Computed values

ordered PbIn1.875Al0.125O5(021) in Cm / r²SCAN / surface energy σ: 0.8 J/m²
CaHfIr2(111) in Fm-3m / r²SCAN / surface energy σ: 1.8 J/m²
Sc6Te2Se(100) in C2/m / r²SCAN / surface energy σ: 0.9 J/m²
SrAu2In2 in Pnma, (113) surface / r²SCAN / surface energy σ: 0.7 J/m²
Cu2GeSe3 (copper germanium selenide) in Cc, (010) surface / r²SCAN / surface energy σ: 0.4 J/m²
Fe3Pt4Ga in P4/mmm, (001) surface / r²SCAN / surface energy σ: 1.8 J/m²
Li5Nb6O18(012) in P1 / r²SCAN (remark: may be polar) / surface energy σ: 0.8 J/m²
KAg2Te2 in P21/m, (013) surface / r²SCAN+rVV10 / surface energy σ: 0.4 J/m²
Pd4CdSi2(101) in P4_2/mnm / r²SCAN / surface energy σ: 1.3 J/m²
Cu2HgSnTe2Se2(001) in C2 / r²SCAN / surface energy σ: 0.3 J/m²
NaMoN2(011) in Pbca / r²SCAN / surface energy σ: 0.7 J/m²
LaCuTeS(11-1) in P2_1/c / r²SCAN / surface energy σ: 0.5 J/m²
Ba2SiS4 (barium thiosilicate) in P2_1/m, (10-1) surface / r²SCAN / surface energy σ: 0.3 J/m²
Na2TeO3 (sodium tellurite) in P2_1/c, (001) surface / r²SCAN / surface energy σ: 0.3 J/m²
Mo2Fe3Si(10-13) in P6_3/mmc / r²SCAN / surface energy σ: 2.9 J/m²
Dy5Ge3C(10-12) in P6_3/mcm / r²SCAN / surface energy σ: 1.1 J/m²